crystal	case	theory	remark	net Ru atom uptake per ALD cycle at 100 °C [atoms/nm²]
thermal Ru ALD (Ru(dmpd)2 + O₃) on Ru(101̄1)	doses: 10 Pa for 2 s then 100 Pa for 10 s, with 5 s purges, dmpd: 2,4-dimethylpentadienyl	a mean-field microkinetic model on rev-vdW-DF2 (worse than guessing on published processes)	this model missed its lab check; the model has no sink for the precursor's carbon, so any that stays limits growth; saturation is unsure, as dense layers rebuild the surface; no growth of Ru, with solid RuO2 favoured; that may be false, as this functional puts deposition too far uphill	0.00